Simulation summary

| formula | symmetry | case | method | remark | result |
|---|---|---|---|---|---|
| an extra Y atom in organosilicate glass (SiCOH) with CH2 as a quarter of its bridges | - | charge +2, mean over cells' lowest sites | r²SCAN | this method missed its lab check; the glass is a bond-switching model | distance from Y to its nearest atom 2.35 Å |
| Pt | Fm3̄m | Y on Pt's site at the 1/2⟨110⟩ 60° dislocation, Burgers vector 1/2⟨110⟩, line along ⟨110⟩, glide plane (111), one defect per 8.3 Å of line | GGA-PBEsol | - | distance from Y to its nearest atom (at the core) 2.78 Å; Löwdin charge of Y (at the core) -0.10 e; distance of its best site from the core's centre 2.5 Å; excess Voronoi volume of its best site in the clean core 7.4 % |
| extra Y atom in phosphosilicate glass with one P to eight Si | - | charge +3, mean over cells' lowest sites | r²SCAN | this method missed its lab check; the glass is a bond-switching model | distance from Y to its nearest atom 2.13 Å |